Simulation summary

[PBEsol] LuScTi2O7 in C2/m, No. 12: formation energy = -3.34 eV per atom